{"formula": "a-InGaO (In:Ga = 3:1)", "case": "O atom (bonded to 3 In; 2.82 Å from the defect) at an O vacancy holding one H (charge +1; as H on metal; the missing O was bonded to 4 In; nearest metals In at 2.0 Å, In at 2.2 Å, In at 2.4 Å, In at 2.6 Å and In at 3.3 Å)", "xc": "LAK on r2SCAN geometries", "remark": "such values missed their lab check; a learned potential made the glass", "quadrupole coupling C_Q of ¹⁷O [MHz]": 4.95}